Q: What does LDA+U give for WMoSr2O6 (space group #2)?
A: The mean density of states in a window of roughly ±0.4 eV centred on EF is 0.353 states/eV per atom.

Q: What does DFT (PBEsol) give for Ga3InAu2Ti2 (space group #69)?
A: The mean density of states in a window of roughly ±0.4 eV centred on EF is 0.493 states/eV per atom, the GH is 51.25 GPa, the Young's modulus (Voigt–Reuss–Hill average) is 135.5 GPa, the highest phonon frequency at q = 0 for the cell used in the calculation is 263.9 cm⁻¹, the excess enthalpy over a mechanical mixture of P4/mmm TiAuIn2 and P4/mmm TiAuGa2 is 29.40 meV atom⁻¹ and the Poisson's ratio from the Hill-averaged bulk and shear moduli is 0.322.